With DFT (r2SCAN), we obtain for tetragonal Al4 Ga3 La2 Pd1 (P$\bar{4}$m2, no. 115) a mean La Bader volume of 23.0 Å^3, a mean Pd Bader volume of 26.7 Å^3, a mean Ga Bader volume of 26.7 Å^3 and a mean Al Bader volume of 12.1 Å^3. Calculations on monoclinic F8 Sb2 V1 (C2/c, no. 15) with r2SCAN+U yield a V spin moment magnitude (with SOC) of 2.27 Bohr magnetons and a total spin magnetic moment with spin-orbit coupling of 3.00 μB per formula unit. With DFT (r2SCAN), we obtain for cubic Cs1 F12 Hg3 K4 (Im$\bar{3}$, no. 204) a mercury site moment of 0.11 Bohr magnetons and a fluorine site moment of 0.06 Bohr magnetons. Calculations on HgIn2SnBr4 (C2/m) with r2SCAN + spin-orbit coupling yield a VB spin splitting of 0.00 meV, a linear spin-splitting coefficient for holes of 0.00 eV Å, a spin-orbit-induced spin splitting in the conduction band of 0.00 meV and a linear spin-splitting coefficient of the conduction band of 0.00 eV Å. With DFT (r2SCAN), we obtain for trigonal Mg2 Pd3 Sb1 (P$\bar{3}$m1, no. 164) a bulk modulus K of 115 GPa. Calculations on tetragonal Sb2 Ta5 V1 (P$\bar{4}$m2, no. 115) with DFT (r2SCAN) yield a Sb 5p PDOS per atom integrated over occupied states of 3.4 and a mean energy of the filled antimony 5p states measured from the Fermi level of -4.69 eV. Calculations on monoclinic Co1 Li4 O6 Pt1 (C2, no. 5) with hybrid DFT (HSE06) yield a max. abs. magnetic moment per Co atom (within atomic spheres) of 1.08 Bohr magnetons. With r2SCAN+U+rVV10, we obtain for Fe2GeI8 (C2/m) a minimum iron–iodine bond distance d$_{min}$ of 2.51 Å and a minimum germanium–iodine bond distance d$_{min}$ of 2.98 Å. With r2SCAN+rVV10, we obtain for tetragonal ordered Cs$_{0.5}$Na$_{0.5}$MgP (P4mm, no. 99) a valence-band separation E$_{v1}$ − E$_{v2}$ of 0.00 eV. With DFT (r2SCAN), we obtain for Ba2Pd3Ga4Sn (P-4m2) a lightness (L*) of 82, a CIELAB red-green coordinate a* of 0.00, a CIELAB b* of 10 and a chroma in the CIE L*a*b* colour space of 10. Calculations on rhombohedral Ga1 Rh4 Sn2 Y1 (R$\bar{3}$m, no. 166) with DFT (r2SCAN) yield a mean Y Bader volume of 14.2 Å^3, a mean Rh Bader volume of 18.9 Å^3, a mean Ga Bader volume of 11.5 Å^3 and a mean Sn Bader volume of 17.6 Å^3. Calculations on tetragonal Al1 Mn1 Pd2 (P4/mmm, no. 123) with DFT (r2SCAN) yield a principal EFG component V$_{zz}$ at the Pd site of 2.45 ×10²¹ V/m², a Pd-site field-gradient asymmetry parameter of 0.00, a magnitude of e²qQ/h at the Pd site of 39.1 MHz, a highest-frequency Pd NQR line of 11.7 MHz, a principal EFG component V$_{zz}$ at the Mn site of -2.29 ×10²¹ V/m² and a Mn-site field-gradient asymmetry parameter of 0.00.